Crystal & Space group & System & Method & Remark & Electronic DOS in a window of about ±0.4 eV centered on the Fermi energy [states/eV per atom] \\
\hline
δ′-Ti2N & I41/amd & Al substituting for Ti, 12.5% Al & r²SCAN & - & 0.458 \\
orthorhombic In$_{3}$La$_{5}$O & Fmmm & zinc at the indium position (Zn$_{In}$) (9-fold site), 1 of 12 replaced & GGA-PBEsol & doubtful: the average over energy may be far from the value at the Fermi level itself, and can even change the other way & 1.040 \\
monoclinic TiZr$_{4}$HfN$_{6}$ & Pm & carbon at the nitrogen position (C$_{N}$) (next to 2 Ti and 4 Zr), 1 of 12 replaced & GGA-PBEsol & - & 0.328 \\
tetragonal Zn$_{4}$Pt$_{5}$Zr & P4/mmm & neutral platinum self-interstitial (Pt$_{i}$), supercell of 40 atoms & GAM & - & 0.360 \\
rhombohedral La$_{2}$AsTe & R$\bar{3}$m & neutral antisite tellurium on the arsenic sublattice (Te$_{As}$), supercell of 28 atoms & r²SCAN & - & 0.429 \\
HfPd2In & P4/mmm & Mg substituting for In, under +1.6% of biaxial strain in the (001) plane (on the ordered crystal's own axes), 1 in 8 & GGA-PBEsol & - & 0.556 \\
tetragonal Cu$_{3}$SiTe$_{4}$ & I$\bar{4}$2m & neutral vacancy on the copper sublattice (V$_{Cu}$) (site 2 of 2), supercell of 32 atoms & GGA-PBEsol & - & 0.488 \\
tetragonal Rh$_{6}$ZrSc & P4/mmm & - & SG4 & - & 0.977 \\
V14MoIr & P4/mmm & neutral V vacancy (site 5 of 5), 32-atom cell & HSE & - & 0.945 \\
orthorhombic PdPtSi$_{2}$ & Pmc2$_{1}$ & germanium at the silicon position (Ge$_{Si}$) (next to 2 Pd, 4 Pt and 2 Si), 12.5% Ge-doped & BLYP & - & 0.264 \\
AlB2-type MoB$_{2}$ & - & gallium at the molybdenum position (Ga$_{Mo}$), 1 of 8 replaced & r²SCAN & - & 0.445 \\
ZrTi5N6 & P4/mmm & neutral N vacancy (site 2 of 4), 48-atom cell & r²SCAN & - & 0.423 \\